Calculated properties

| compound | space group | system | method | remark | result |
|---|---|---|---|---|---|
| PtRhZr<sub>2</sub> | #38 | - | r²SCAN | - | principal component of the electric field gradient at the platinum site 24.2 ×10²¹ V/m²; quadrupole asymmetry parameter for platinum 0.00 |
| V2RuIr | Amm2 | - | r²SCAN | - | absolute value of the nuclear quadrupole coupling constant of iridium 80.6 MHz; frequency of the uppermost Ir NQR line 46.1 MHz |
| AuCr(SO4)2 | C2/m | - | r²SCAN + SOC | - | Cr orbital magnetic moment (spin quantization axis along [0.73 −0.09 1]) -0.029 μ_B; Cr orbital magnetic moment (spin quantization axis along [1 −0.32 −0.71]) -0.026 μ_B |
| Ca<sub>3</sub>Sr<sub>3</sub>Ba | #148 | - | r²SCAN | - | calculated energy gap 0.00 eV |
| ZnTi<sub>2</sub>HfN | #123 | - | r²SCAN | - | modulus of rigidity 67.8 GPa; modulus of elasticity in tension 179 GPa; universal anisotropy index (5G_V/G<sub>R</sub> + K<sub>V</sub>/K<sub>R</sub> − 6) 0.69 |
| ZnPt<sub>6</sub>Ba<sub>2</sub>Si | #166 | - | r²SCAN | - | principal component of the electric field gradient at the platinum site 25.2 ×10²¹ V/m²; quadrupole asymmetry parameter for platinum 0.97 |
| Sr<sub>5</sub>Si<sub>2</sub>P | #140 | - | r²SCAN | - | 3p-projected electron count per Si site in the occupied bands 4.1; centroid of the occupied Si 3p PDOS (E<sub>VBM</sub> = 0) -1.51 eV; 3p-projected electron count per P site in the occupied bands 4.9; centroid of the occupied P 3p PDOS (E<sub>VBM</sub> = 0) -2.13 eV |
| Th(NO3)2(OH)2·2H2O | C2/c | holes | HSE06 + SOC | The holes are so heavy that they may hop rather than move in bands, which the calculation assumes | Seebeck coefficient at 300 K and a carrier concentration of 1e+18 cm⁻³ 792 μV/K; Seebeck coefficient at 300 K and a carrier concentration of 1e+19 cm⁻³ 594 μV/K; Seebeck coefficient at 300 K and a carrier concentration of 1e+20 cm⁻³ 395 μV/K; Seebeck coefficient at 300 K and a carrier concentration of 1e+21 cm⁻³ 191 μV/K |
| film of rhodium monotelluride (10-11) on La<sub>3</sub>TaO<sub>7</sub>(110) | - | - | r²SCAN+rVV10 | - | interface dipole (ID) 2.29 eV |
| Pd<sub>6</sub>CrTa | #123 | - | r²SCAN + SOC | - | orbital magnetic moment of chromium with spins along c 0.020 μ_B; m<sub>orb</sub>(Cr) for M ∥ a 0.014 μ_B |
| I41md TaAs(001) on I-42d AgAlTe2(110) | - | - | r²SCAN+rVV10 | this method failed a lab check: work of separation | W<sub>sep</sub> 0.28 J/m² |
| TiPdMnSe<sub>4</sub> | #8 | - | r²SCAN | - | F<sub>vib</sub>(200 K) -1 meV/atom |
| SnAg<sub>2</sub>BaS<sub>4</sub> | #23 | - | r²SCAN | - | one-dimensional rms displacement of Ag atoms at 0 K 0.054 Å; one-dimensional rms displacement of Ba atoms at 0 K 0.044 Å; one-dimensional rms displacement of Sn atoms at 0 K 0.040 Å; one-dimensional rms displacement of S atoms at 0 K 0.056 Å |
| beta-bismuth ferrite | #62 | - | r²SCAN + SOC | - | MAE/V 0.31 MJ/m³; MCA energy 0.11 meV per magnetic atom |
| Bi(0001) on Si-ended RuSi(111) (caesium chloride structure) | - | - | r²SCAN+rVV10 | - | work of adhesion W<sub>ad</sub> (at most 2γ_metal) 0.70 J/m² |
| MnBaBr<sub>5</sub> | #15 | - | r²SCAN+U+rVV10 shifted to the HSE06 gap | - | direct-transition absorption onset at α = 10 × 10⁴ cm⁻¹ 1.94 eV; α<sub>dir</sub>(589 nm) 19 per μm |
| GaZn<sub>2</sub>PN<sub>4</sub> | #82 | manganese-for-zinc substitution, 2a position, fractional coordinates 0, 0, 0, equilibrated with the crystal's decomposition phases | r²SCAN with HSE06 band edges | - | formation energy at the VBM for charge state +3 -1.06 eV; formation energy at the VBM for charge state +2 -0.99 eV; formation energy at the VBM for charge state +1 -0.54 eV; formation energy at the VBM for charge state 0 0.48 eV |
| V<sub>2</sub>O<sub>11</sub>Se<sub>2</sub> | #15 | p-type carriers | r²SCAN + SOC | - | peak relaxation-time-normalized power factor at 900 K 16 ×10¹⁰ W/(m K² s) |
| Pt<sub>9</sub>PdFe<sub>2</sub> | #123 | - | r²SCAN + SOC | - | MAE/V -1.04 MJ/m³; MCA energy -0.58 meV per magnetic atom |
| PtCo<sub>2</sub>Ti<sub>3</sub> | #123 | - | r²SCAN + SOC | - | Pt orbital magnetic moment (spin quantization axis along [110]) 0.010 μ_B |
| MgZrPt2Sb2 | I-42d | - | r²SCAN | - | hole polaron effective mass 0.20 m_0 |
| blue gold (In<sub>2</sub>Au) | - | - | MS2 | - | polycrystalline shear modulus G 24.5 GPa; Young's modulus of a randomly oriented polycrystal 66.5 GPa; orientation-averaged Poisson's ratio 0.356; C<sub>11</sub> 104 GPa; C<sub>12</sub> 62.9 GPa; C<sub>13</sub> 62.9 GPa |
| Ra2In2O5 | Ima2 | interstitial In | r²SCAN with HSE06 band edges | further charges may be stable | (3+/+) transition level below the conduction band 0.34 eV |
| α-germanium nitride | - | nitrogen interstitial | r²SCAN with HSE06 band edges | further charges may be stable | (3+/+) transition level above the valence band 1.09 eV; (-/3-) transition level below the conduction band 0.47 eV |